{"compound": "monoclinic hafnia", "system": "niobium replacing hafnium adjacent to a missing oxygen atom, charge +2, spin 1/2, on the O site with 3 Hf at a mean 2.08 Å, about C1 symmetry, nucleus: Nb with 6 O at 1.92 to 2.24 Å, part of the defect and with the most spin", "method": "hybrid DFT (HSE06)", "remark": "transition-metal guests' couplings missed their lab check; much of the isotropic part may be the PAW potential's error; the PAW potential put a test molecule's isotropic part far off; the orbital term is left out, and may be large", "principal component of A(⁹³Nb) with the smallest absolute value [MHz]": 46.4, "intermediate-magnitude ⁹³Nb A-tensor eigenvalue [MHz]": 138, "largest-magnitude principal value of the ⁹³Nb hyperfine tensor [MHz]": 268, "core-polarization contribution to the ⁹³Nb isotropic hyperfine coupling constant [MHz]": -28.8}
{"compound": "monoclinic ZrO2", "space_group": "P21/c", "system": "Cl on O's site next to Nb on Zr's site, charge +1, spin 1/2, on the O site with 3 Zr at a mean 2.09 Å, about C1 symmetry, nucleus: Nb with 6 O at 2.03 to 2.20 Å and 1 Cl at 2.37 Å, part of the defect and with the most spin", "method": "hybrid DFT (HSE06)", "remark": "transition-metal guests' couplings missed their lab check; much of the isotropic part may be the PAW potential's error; the PAW potential put a test molecule's isotropic part far off; the orbital term is left out, and may be large", "principal component of A(⁹³Nb) with the smallest absolute value [MHz]": -90.7, "intermediate-magnitude ⁹³Nb A-tensor eigenvalue [MHz]": -240, "largest-magnitude principal value of the ⁹³Nb hyperfine tensor [MHz]": -414, "core-polarization contribution to the ⁹³Nb isotropic hyperfine coupling constant [MHz]": -46.6}